{"formula": "Gd-doped wurtzite Al0.83Sc0.17N with Gd on 2.08% of cation sites", "case": "cell and ions relaxed to zero stress, one Al39Sc8GdN48 SQS cell, single ferroelectric domain", "xc": "r2SCAN+rVV10", "remark": "not checked against measurements", "elastic constant C11 [GPa]": 340, "elastic constant C12 [GPa]": 144, "elastic constant C13 [GPa]": 126, "elastic constant C33 [GPa]": 281, "elastic constant C44 [GPa]": 103}
{"formula": "Zr(NMe2)4 adsorbed on amorphous Al2O3 with 7.2 OH per nm²", "case": "coverage 0.45 per nm², reacted: ZrC8H25N4 (with H from the surface, on O)", "xc": "HSE06-D3//r2SCAN+rVV10", "remark": "not checked against measurements; one small patch, and a learned potential made the glass; the surface is metastable, as it has a lower form; other products may be lower", "reactive adsorption energy from the gas (negative if exothermic) [eV]": -2.75}
{"formula": "reaction HfF3(OH)(g) → HfF3(g) + OH(g)", "xc": "CCSD(T)//ωB97X-D3(BJ)", "remark": "not checked against measurements", "bond dissociation energy at 0 K [eV]": 5.82}
{"formula": "Ir", "sg": "Fm-3m, no. 225", "case": "interstitial S atom", "xc": "r2SCAN + defect scattering theory", "remark": "spin-orbit coupling would change it", "residual resistivity in the dilute limit [μΩ cm per at.%]": 4.99}
{"formula": "gas-phase reaction Ru(C2H5)Cp(CO)2 + Si(O)(OSiH3)3 → Ru(CH3CH)Cp(CO)2 + Si(OH)(OSiH3)3", "case": "second reactant: a molecular model of a non-bridging oxygen, which is an Si-O radical; surface modeled: silica", "xc": "r2SCAN-D4//ωB97X-D3(BJ)", "remark": "not checked against measurements", "reaction enthalpy at 298 K [kJ/mol]": -108.3}
{"formula": "TiC", "sg": "Fm-3m, no. 225", "case": "Ru replacing Ti, chemical potentials bounded by the elemental phases or spontaneous vacancy formation, competing compounds not considered", "xc": "optB86b-vdW on r2SCAN geometries", "remark": "not checked against measurements", "solution energy (Ti-rich, Ru from bulk Ru) [eV]": 2.14, "solution energy (C-rich, Ru from bulk Ru) [eV]": 1.28}
{"formula": "the gas-phase reaction Si(CH3)3(N(CH3)2) + Si(OOH)(OSiH3)3 → Si(CH3)3(OOSi(OSiH3)3) + HN(CH3)2", "case": "second reactant: a molecular model of a hydroperoxide; surface modeled: silica", "xc": "ωB97X-D3(BJ)", "reaction entropy at 298 K and 1 bar [J/(mol K)]": -25.6, "zero-point contribution to the reaction enthalpy [kJ/mol]": 2.0}
{"formula": "P21/c HfO2 with 12.5% of the cations replaced by Ga and 12.5% by Nb", "case": "stress-free, Hf24Ga4Nb4O64 SQS supercell, one configuration", "xc": "HSE06", "remark": "not checked against measurements", "shortest edge of the pseudocubic cell [Å]": 5.077, "middle edge of the pseudocubic cell [Å]": 5.090, "longest edge of the pseudocubic cell [Å]": 5.309}